Simulation summary

When yttrium iridium aluminum silicide (Y$_2$Ir$_4$AlSi$_3$) (No. 115) is calculated with r2SCAN, the yttrium electric field gradient (V$_{zz}$) is 4.15 ×10²¹ V/m², the asymmetry parameter of the electric field gradient at Y is 0.22, the aluminum electric field gradient (V$_{zz}$) is -0.89 ×10²¹ V/m², the asymmetry parameter of the electric field gradient at Al is 0.00, the magnitude of e²qQ/h at the Al site is 3.15 MHz and the highest pure quadrupole resonance frequency of aluminum is 0.944 MHz.

When potassium thorium plutonium telluride (K$_2$Th$_2$PuTe$_6$) (No. 12) is calculated with r2SCAN+rVV10, the potassium electric field gradient (V$_{zz}$) is -0.67 ×10²¹ V/m², the asymmetry parameter of the electric field gradient at K is 0.07, the magnitude of e²qQ/h at the K site is 0.973 MHz, the highest pure quadrupole resonance frequency of potassium is 0.487 MHz, the thorium electric field gradient (V$_{zz}$) is 1.75 ×10²¹ V/m² and the asymmetry parameter of the electric field gradient at Th is 0.25.

When PdAs$_2$F$_8$ (No. 12) is calculated with r2SCAN+rVV10, the arsenic electric field gradient (V$_{zz}$) is -26.7 ×10²¹ V/m², the asymmetry parameter of the electric field gradient at As is 0.48, the magnitude of e²qQ/h at the As site is 201 MHz and the highest pure quadrupole resonance frequency of arsenic is 104 MHz.

We ran r2SCAN on vanadium ruthenium germanide (V$_4$Ru$_5$Ge) (No. 123) and found that its germanium electric field gradient (V$_{zz}$) is -4.78 ×10²¹ V/m², its asymmetry parameter of the electric field gradient at Ge is 0.00, its magnitude of e²qQ/h at the Ge site is 22.7 MHz and its highest pure quadrupole resonance frequency of germanium is 3.78 MHz.